Calculated properties

Task: estimate the r2SCAN result for Sr2GeSe4 (Ama2) (remark: signs depend on the cell's orientation).
Answer: d<sub>32</sub> (SHG) -25.3 pm/V, d<sub>31</sub> (SHG) 21.3 pm/V and d<sub>33</sub> (SHG) -9.45 pm/V

Q: What does r2SCAN give for SrHfSi2O7 (C2) (remark: signs depend on the cell's orientation)?
A: The d<sub>22</sub> (SHG) is -1.23 pm/V, the d<sub>14</sub> (SHG) is -0.98 pm/V, the d<sub>23</sub> (SHG) is 0.52 pm/V and the d<sub>16</sub> (SHG) is 0.18 pm/V.

Q: What does r2SCAN give for YWN3 (Ama2) (remark: signs depend on the cell's orientation)?
A: The d<sub>32</sub> (SHG) is 14.8 pm/V, the d<sub>31</sub> (SHG) is 7.48 pm/V and the d<sub>33</sub> (SHG) is 0.05 pm/V.

Q: What does r2SCAN give for TaLaCa<sub>2</sub>O<sub>6</sub> (Pc) (remark: signs depend on the cell's orientation)?
A: The d<sub>32</sub> (SHG) is 2.04 pm/V, the d<sub>31</sub> (SHG) is -1.55 pm/V, the d<sub>11</sub> (SHG) is 1.00 pm/V, the d<sub>12</sub> (SHG) is -0.95 pm/V, the d<sub>13</sub> (SHG) is -0.86 pm/V and the d<sub>33</sub> (SHG) is 0.69 pm/V.

Task: estimate the r2SCAN result for GaPSe<sub>2</sub>S<sub>2</sub> (P1) (remark: signs depend on the cell's orientation).
Answer: d<sub>14</sub> (SHG) 31.4 pm/V, d<sub>31</sub> (SHG) -19.9 pm/V, d<sub>11</sub> (SHG) 15.6 pm/V, d<sub>32</sub> (SHG) 14.4 pm/V, d<sub>13</sub> (SHG) 12.2 pm/V and d<sub>16</sub> (SHG) -5.65 pm/V

Task: estimate the r2SCAN result for YSiF<sub>7</sub> (P2<sub>1</sub>) (remark: signs depend on the cell's orientation).
Answer: d<sub>22</sub> (SHG) -0.35 pm/V, d<sub>16</sub> (SHG) 0.11 pm/V, d<sub>14</sub> (SHG) 0.10 pm/V and d<sub>23</sub> (SHG) 0.05 pm/V

Task: estimate the r2SCAN result for Ag<sub>2</sub>SrSiSeS<sub>3</sub> (P1) (remark: signs depend on the cell's orientation).
Answer: d<sub>32</sub> (SHG) 0.86 pm/V, d<sub>31</sub> (SHG) -0.73 pm/V, d<sub>12</sub> (SHG) 0.10 pm/V and d<sub>14</sub> (SHG) 0.03 pm/V

Task: estimate the r2SCAN result for Ba<sub>4</sub>OCl<sub>6</sub> (P6<sub>3</sub>mc) (remark: signs depend on the cell's orientation).
Answer: d<sub>33</sub> (SHG) 0.54 pm/V and d<sub>31</sub> (SHG) -0.10 pm/V

Task: estimate the r2SCAN result for Nb3O7F (Cm) (remark: signs depend on the cell's orientation).
Answer: d<sub>33</sub> (SHG) -12.5 pm/V, d<sub>31</sub> (SHG) -3.62 pm/V, d<sub>32</sub> (SHG) -0.81 pm/V, d<sub>11</sub> (SHG) -0.21 pm/V, d<sub>13</sub> (SHG) -0.12 pm/V and d<sub>12</sub> (SHG) -0.05 pm/V

Q: What does r2SCAN give for BPSe<sub>4</sub> (I-4) (remark: signs depend on the cell's orientation)?
A: The d<sub>14</sub> (SHG) is 44.2 pm/V and the d<sub>31</sub> (SHG) is 21.5 pm/V.

Task: estimate the r2SCAN result for lithium formate monohydrate (CH<sub>3</sub>LiO<sub>3</sub>) (remark: signs depend on the cell's orientation).
Answer: d<sub>33</sub> (SHG) -0.96 pm/V, d<sub>31</sub> (SHG) 0.67 pm/V and d<sub>32</sub> (SHG) 0.30 pm/V

Task: estimate the r2SCAN result for LiAsF<sub>6</sub>·3H<sub>2</sub>O (P6<sub>3</sub>mc) (remark: signs depend on the cell's orientation).
Answer: d<sub>33</sub> (SHG) -0.52 pm/V and d<sub>31</sub> (SHG) -0.18 pm/V

Q: What does r2SCAN give for alpha-quartz GeO<sub>2</sub> (remark: signs depend on the cell's orientation)?
A: The d<sub>11</sub> (SHG) is 1.63 pm/V.

Q: What does r2SCAN give for LaY7O12 (I212121) (remark: signs depend on the cell's orientation)?
A: The d<sub>14</sub> (SHG) is 0.34 pm/V.

Task: estimate the r2SCAN result for RbB<sub>3</sub>O<sub>5</sub> (P2<sub>1</sub>2<sub>1</sub>2<sub>1</sub>) (remark: signs depend on the cell's orientation).
Answer: d<sub>14</sub> (SHG) 0.08 pm/V

Task: estimate the r2SCAN result for ZnCaOS (Cmc2<sub>1</sub>) (remark: signs depend on the cell's orientation).
Answer: d<sub>33</sub> (SHG) 2.51 pm/V, d<sub>31</sub> (SHG) -1.14 pm/V and d<sub>32</sub> (SHG) -0.06 pm/V

Task: estimate the r2SCAN result for GaSbO<sub>4</sub> (I4<sub>1</sub>md) (remark: signs depend on the cell's orientation).
Answer: d<sub>33</sub> (SHG) -0.23 pm/V and d<sub>31</sub> (SHG) -0.10 pm/V

Q: What does r2SCAN give for HoHSe (P-6m2) (remark: signs depend on the cell's orientation)?
A: The d<sub>22</sub> (SHG) is -10.3 pm/V.

Q: What does r2SCAN give for BaGeO<sub>3</sub> (P2<sub>1</sub>2<sub>1</sub>2<sub>1</sub>) (remark: signs depend on the cell's orientation)?
A: The d<sub>14</sub> (SHG) is -0.35 pm/V.

Task: estimate the r2SCAN result for AlGaMgTe<sub>2</sub>Se<sub>2</sub> (P1) (remark: signs depend on the cell's orientation).
Answer: d<sub>31</sub> (SHG) 3.31 pm/V, d<sub>11</sub> (SHG) 2.83 pm/V, d<sub>16</sub> (SHG) -1.83 pm/V and d<sub>13</sub> (SHG) -1.26 pm/V

Q: What does r2SCAN give for MoSe<sub>2</sub> (P-6m2) (remark: signs depend on the cell's orientation)?
A: The d<sub>22</sub> (SHG) is -1.55 pm/V.

Q: What does r2SCAN give for Ga<sub>2</sub>TeS<sub>2</sub> (I4<sub>1</sub>md) (remark: signs depend on the cell's orientation)?
A: The d<sub>33</sub> (SHG) is 11.1 pm/V and the d<sub>31</sub> (SHG) is -5.39 pm/V.

Q: What does r2SCAN give for MoTe2 (P-6m2) (remark: signs depend on the cell's orientation)?
A: The d<sub>22</sub> (SHG) is 18.5 pm/V.

Task: estimate the r2SCAN result for Mg2HgS3 (Fdd2) (remark: signs depend on the cell's orientation).
Answer: d<sub>31</sub> (SHG) 12.3 pm/V, d<sub>32</sub> (SHG) -12.3 pm/V and d<sub>33</sub> (SHG) 0.86 pm/V